Crystal	Symmetry	Case	expt.	Functional	Result
LuMn4Al8	I4/mmm	at 4 GPa	-	GGA-PBEsol	ΔV/V0 -2.577 %
GeSi2C2Sn	Cm	+0.75% (100) biaxial strain	-	DFT-LDA	calculated bandgap 0.00 eV
ordered PtSi0.25Ge0.75	Pm	-3.6% (001) biaxial strain	-	GGA-PBE	atomic volume 18.1 Å³ per atom
27R-SiC	-	+1% (0001) biaxial strain	unstrained SiC (phase not stated): electron mass = 0.6 m_e (mean value)	DFT-LDA	electron band mass 0.38 mₑ